First-principles data

Task: estimate the DFT-LDA result for ordered Cd0.25Zn0.75O in Pm, no. 6.
Answer: hole eff. mass (directional harmonic avg.) 0.327 m₀

Q: What does r²SCAN give for V_N^× (site 1 of 2) in BN in P-6m2, no. 187 (48-atom supercell)?
A: The total magnetic moment per cell is 1 μB and the largest on-site spin moment is 0.050 μB.

Task: estimate the GFN1-xTB (tight binding) result for a neutral Se vacancy (site 2 of 4) in W3MoS4Se4 in P3m1 (36-atom cell) (remark: doubtful).
Answer: calculated width of the largest electronic gap close to EF 0.662 eV

Q: What does PBE+D3(BJ) give for TiSnS4 in P2/m, no. 10?
A: The ΔEf is -0.91 eV/atom.